* ScZrSb in I4/mmm, No. 139: r²SCAN+rVV10 (remark: the magnetic order is undecided) net magnetic moment μ 0.00 μB per atom
* ordered BaHf0.5Ti0.5O3 in Fm-3m, No. 225: r2SCAN meta-GGA net magnetic moment μ 0.00 μB per atom